First-principles data

compound; method; remark; log10 k at 100 °C (high-pressure limit, k in cm³ molecule⁻¹ s⁻¹); log10 k at 200 °C (high-pressure limit, k in cm³ molecule⁻¹ s⁻¹); log10 k at 300 °C (high-pressure limit, k in cm³ molecule⁻¹ s⁻¹); log10 k at 400 °C (high-pressure limit, k in cm³ molecule⁻¹ s⁻¹)
Nb(CH2)(CH3)2Cl2 + H2O abstraction channel of the gas-phase Nb(CH3)3Cl2 + OH reaction; transition-state theory with Eckart tunneling on PW6B95-D3(BJ)//ωB97X-D3(BJ); not checked against measurements; -10.8; -11.1; -11.2; -11.3
gas-phase reaction Si(OCH3)3(OH) + H2O → Si(OCH3)2(OH)2 + CH3OH; transition-state theory with Eckart tunneling on PW6B95-D3(BJ)//ωB97X-D3(BJ); the same calculation in ωB97M-V missed its lab check on rates; -26.8; -24.3; -22.6; -21.3